1. Mo4Co3Si5 (Amm2): r2SCAN, Reuss's bound at 300 K Reuss bulk modulus at 300 K by r2SCAN 254.0 GPa
2. Lu2Cr7N9 (lutetium chromium nitride) (R-3): r2SCAN, Reuss's bound at 300 K Reuss bulk modulus at 300 K by r2SCAN 232.7 GPa
3. TiGeO4 (Cmmm): r2SCAN, Reuss's bound at 300 K Reuss bulk modulus at 300 K by r2SCAN 223.9 GPa
4. CoAl3O6 (cobalt aluminum oxide) (R32): r2SCAN, Reuss's bound at 300 K Reuss bulk modulus at 300 K by r2SCAN 251.6 GPa